Simulation summary

[r2SCAN+rVV10] Hf₄CN₂ (I4̄m2, no. 119): density of states N(E) averaged over approximately EF ± 0.4 eV = 0.471 states/eV per atom
[DFT (PBE)] NiPt₂CoSi₄ (Pm, no. 6), point defect Pd_{Ni}, 1 of 4 replaced: density of states N(E) averaged over approximately EF ± 0.4 eV = 0.300 states/eV per atom
[DFT (PBE)] AuPt₇ (Fm3̄m, no. 225), point defect Pd_{Pt} (next to 2 Au and 10 Pt), dopant: Pd, 14.3% (remark: doubtful): density of states N(E) averaged over approximately EF ± 0.4 eV = 1.303 states/eV per atom
[r2SCAN+D3(BJ)] SnTiS₂Te₂ (P3m1, no. 156), point defect Cl_{S} (next to 3 Sn), 1 of 8 replaced: density of states N(E) averaged over approximately EF ± 0.4 eV = 0.447 states/eV per atom
[DFT (PBEsol)] WTaSi₄ (P1̄, no. 2): density of states N(E) averaged over approximately EF ± 0.4 eV = 0.240 states/eV per atom, VRH shear modulus G = 173.1 GPa, Young's modulus E in the Hill approximation = 407.8 GPa, Poisson's ratio νH in the Hill approximation = 0.178, polycrystalline longitudinal elastic wave velocity vl = 6.811 km s⁻¹, polycrystalline transverse sound velocity = 4.262 km s⁻¹
[rev-vdW-DF2] Nb₃Ta₂HfN₆ (Pm, no. 6), neutral point defect Cᵢ, supercell of 24 atoms: density of states N(E) averaged over approximately EF ± 0.4 eV = 0.240 states/eV per atom
[DFT (PBEsol)] Zr₄CN₃ (Pm3̄m, no. 221), neutral point defect Vac_{Zr} (next to 2 C and 4 N), supercell of 32 atoms: density of states N(E) averaged over approximately EF ± 0.4 eV = 0.256 states/eV per atom
[DFT (LDA)] Ag2InSn (P4/mmm) (remark: doubtful): density of states N(E) averaged over approximately EF ± 0.4 eV = 0.329 states/eV per atom
[PBE+D3(BJ)] Mo₂NbS₃Se₃ (P3m1, no. 156), neutral point defect Mo_{Nb}, supercell of 36 atoms (remark: doubtful): density of states N(E) averaged over approximately EF ± 0.4 eV = 0.217 states/eV per atom
[DFT (r2SCAN)] Al₃Ru₂ (I4/mmm, no. 139), point defect Hg_{Al} (next to 6 Al and 8 Ru), 1 of 15 replaced: density of states N(E) averaged over approximately EF ± 0.4 eV = 0.280 states/eV per atom
[DFT (PBE)] AuAg2 (P-3m1) (remark: doubtful): density of states N(E) averaged over approximately EF ± 0.4 eV = 0.274 states/eV per atom
[DFT (PBEsol)] Zn₂MgAu₃ (P3̄m1, no. 164): density of states N(E) averaged over approximately EF ± 0.4 eV = 0.236 states/eV per atom, VRH shear modulus G = 31.58 GPa, Young's modulus E in the Hill approximation = 86.94 GPa, highest Γ-point phonon frequency of the simulation cell = 271.9 cm-1, direction-averaged ωp = 8.027 eV, Drude ħω_p (ab-plane component) = 8.431 eV
[DFT (PBEsol)] Al₄Ni₃ (C2/m, no. 12), point defect Pd_{Ni} (next to 10 Al and 2 Ni), dopant: Pd, 16.7%: density of states N(E) averaged over approximately EF ± 0.4 eV = 0.258 states/eV per atom
[DFT (PBEsol)] AlGaCr₄C₂ (P6̄m2, no. 187): density of states N(E) averaged over approximately EF ± 0.4 eV = 0.859 states/eV per atom
[DFT (PBEsol)] beta-tin silicon, point defect Ga_{Si}, 1 of 32 replaced: density of states N(E) averaged over approximately EF ± 0.4 eV = 0.371 states/eV per atom
[DFT (r2SCAN)] BiAl₄Ni₈Sb₃ (Cm, no. 8): density of states N(E) averaged over approximately EF ± 0.4 eV = 0.365 states/eV per atom